Calculated properties

DFT-r2SCAN predicts that Ti₂ZrN (#194) has a ρ of 5.56 g cm⁻³, a signed distance to the hull of all other phases (positive above) of 113 meV per atom, a cohesive energy (E_coh) of 5.96 eV atom⁻¹ and a DOS at EF of 1.06 per eV per atom.
r2SCAN+rVV10 predicts that wadeite-type K₂Si₄O₉ has a ρ of 3.11 g cm⁻³, a signed distance to the hull of all other phases (positive above) of -20 meV per atom and a cohesive energy (E_coh) of 6.03 eV atom⁻¹. Experiment gives K2Si4O9 (amorphous) a density of 2.387 g/cm³.
DFT-r2SCAN gives CdAg₄Sr (#65) a ρ of 7.85 g cm⁻³, a signed distance to the hull of all other phases (positive above) of -5 meV per atom, a cohesive energy (E_coh) of 2.60 eV atom⁻¹ and a DOS at EF of 0.38 per eV per atom.
r2SCAN+rVV10 predicts that In₂KSe₂ (#166) has a ρ of 4.41 g cm⁻³, a cohesive energy (E_coh) of 3.06 eV atom⁻¹ and a DOS at EF of 0.364 per eV per atom.